crystal	symmetry	case	functional	result
NiRh4Mo3	#35	-	r2SCAN	mass density 11.17 g/cc; mean NN distance 2.616 Å; cell length a 5.426 Å; unit-cell edge length b 7.552 Å; c-axis lattice parameter 5.501 Å; Ni-site bond length averaged over the 12 nearest neighbours 2.702 Å
Nb12TiTa2	#87	-2.25% uniaxial deformation along [001]	r2SCAN	mean transverse strain ε_trans 0.853 %
Ge3Si3N8	C2	on the lattice of Sn3Si3N8	GW (G0W0@r2SCAN)	computed electronic band gap 2.87 eV
LuCuTe2	#166	-	r2SCAN0	computed electronic band gap 2.11 eV